First-principles data

1. Ba2NbZrO6 in P4/mmm: r2SCAN meta-GGA volume per atom 14.3 Å³ per atom